Calculated properties

Formula  Space group  Functional  E_form [eV per atom]
SrPd9As2  I41/amd  r2SCAN  -0.4
thallium protactinium uranium selenide Tl2PaU2Se6  C2/m  r²SCAN+rVV10  -1.3
K3Ta2BS11  Cc  r²SCAN+rVV10  -1.0
Cu-Sn compound CuSn2  I4/mcm  r2SCAN  0.2
sodium thallium cerium iodide Na2TlCeI6  R3  r²SCAN+U  -1.4
Ag-In-Bi compound AgIn8Bi2  C2/m  r2SCAN  0.0
manganese indium iodide MnIn5I7  Cm  r²SCAN+U+rVV10  -0.5
Pt-Sn compound Pt5Sn  R32  r2SCAN  -0.2
Sr-La-Au compound SrLaAu10  Pmmm  r2SCAN  -0.5
Ti-Ta-W compound Ti2Ta6W  P-3m1  r2SCAN  0.0
Co-Ir-Al compound CoIr4Al5  P4/mmm  r2SCAN  -0.9
Zr3NiIr2ZnGa2  Amm2  r2SCAN  -0.8
Sc5Au  C2/m  r2SCAN  -0.3
CuSnTe2  P2/m  r²SCAN+rVV10  -0.1
MgTiNiRh  F-43m  r2SCAN  -0.5
Ca2Zn5Si  Cmcm  r2SCAN  -0.3